Computed values

crystal & symmetry & system & functional & result & experiment \\
\hline
Ca₃AlO & Pm-3m & +1% [110] uniaxial strain, lateral dimensions fixed & DFT-HSE06 & min. optical phonon freq. at Γ (imag. as negative) 150.7 cm⁻¹ & - \\
zinc-blende SiGe & - & +3.6% [001] uniaxial strain, lateral dimensions fixed & DFT-HSE06 & calculated E_gap 0.94 eV & Si0.5Ge0.5 (alloy, amorphous): optical gap = 1.43 eV (film, hydrogenated a-Si,Ge:H, about 50 at.% Ge, magnetron sputtered, Tauc plot) \\
MgZr3P & Pm-3m & - & DFT-HSE06 & isotropic Poisson ratio (VRH) 0.256; isotropic aggregate V_P 6.248 km s⁻¹; shear sound speed (polycrystalline) 3.576 km s⁻¹; Debye temperature derived from elastic moduli 413.8 K & - \\
CdMg₄S₂Se₃ & R3m & - & r2SCAN-L & electron band mass 0.25 m_0 & - \\